Computed values

LaMgNiSn2 (space group #129)
functional: r²SCAN
plasma frequency: 3.53 eV
rms Fermi velocity: 5.52 ×10⁵ m/s
resistivity times mean free path: 24.0 ×10⁻¹⁶ Ω m²
lowest plasma frequency: 1.80 eV
highest plasma frequency: 4.13 eV
resistivity times mean free path along best axis: 18.0 ×10⁻¹⁶ Ω m²

Sc3Zr3RuTe2 (space group #189)
functional: r²SCAN
plasma frequency: 2.47 eV
rms Fermi velocity: 2.46 ×10⁵ m/s
resistivity times mean free path: 21.2 ×10⁻¹⁶ Ω m²
lowest plasma frequency: 1.48 eV
highest plasma frequency: 3.74 eV
resistivity times mean free path along best axis: 10.1 ×10⁻¹⁶ Ω m²